Computed values

| crystal | symmetry | case | method | remark | specific surface energy [J m-2] |
|---|---|---|---|---|---|
| Pd$_{7}$PtIn$_{2}$Al$_{2}$ | Pm, monoclinic | (1 0 0) surface | r2SCAN meta-GGA | - | 1.5 |
| Si$_{15}$C$_{12}$N$_{4}$ | I$\bar{4}$3m, cubic | (1 0 0) surface | r2SCAN meta-GGA | may be polar | 3.5 |